Calculations on Br substituting for Cl in Cu2Te2O5Cl2 in P-4 (1 in 8) with BEEF-vdW (remark: not the ground state) yield a net spin magnetic moment per cell of 7.998 μB and a maximum site-projected spin moment of 0.574 μB.
With PBEsol+DMFT, we obtain for the (001) surface of CrAl2 in I41/amd (11.5 Å film) a maximum long-time d-shell magnetic moment in the paramagnetic phase of 3.645 μB and a largest equal-time local magnetic moment of any d shell of 3.840 μB.